DFT results

ordered Ga0.5Al0.5Sb (P-4m2), Ru_Ga, ordered phase of the alloy by r²SCAN+rVV10 (remark: this charge state isn't settled) → QTAIM charge of the Ru atom with the defect in the -1 charge state -0.26 e